Simulation summary

At the r²SCAN+U+rVV10 level, CsTiSn2Cl8 in P-1 shows a theoretical band gap of 1.98 eV.